First-principles data

ωB97X-D3(BJ) predicts that the gas-phase ligand exchange PtF6 + GeH4 → PtHF5 + GeH3F has a reacting Pt-F bond length in reactant 1 of 1.82 angstrom, a Mayer bond index for the Pt-F bond that reacts in the first reactant of 0.93, a Pt partial charge in the first reactant (Hirshfeld scheme) of 1.05 e, a r(Ge-H) for the reacting bond of reactant 2 of 1.53 angstrom, a Mayer bond order (MBO) of the reactive Ge–H bond in the second reactant of 0.96 and a Hirshfeld atomic charge q(Ge) in the second reactant of 0.24 e.